Simulation summary

[HSE06 on r2SCAN+rVV10 geometries] polar orthorhombic HfO₂ (space group 29) with cation-site Dy at 12.5% and compensating O vacancies on 3.12% of the O sublattice, stress-free, one quasi-random Hf28Dy4O62 cell (remark: not checked against measurements; 4f levels left out): calculated band gap (counting any defect levels) = 5.4 eV
[r2SCAN+rVV10] multilayer WSe₂ (layers: 5, stacking: AbA BaB AcA CbC BcB), sites lettered from the bottom, anions in capitals (remark: not checked against measurements): calculated band gap = 1.2 eV